Formula & Symmetry & Method & Remark & Structural energy difference relative to the Cmme form [meV per atom] \\
\hline
MoTi & No. 65 & PET-MAD-S 1.6 (machine-learned potential) & - & -61.15 \\
WNb & No. 65 & DFT (r2SCAN) & doubtful: it includes the strain energy of another functional's geometry & 0.380 \\
LiCuO & I4/mmm & DFT (PBEsol) & - & -143.8 \\
NiFe2 & No. 227 & DFT (PBEsol) & doubtful & 161.6 \\